monoclinic Au1 La1 Se2 in C2/m was studied in DFT (PBEsol), where its energy of formation equals -1.1 eV per atom.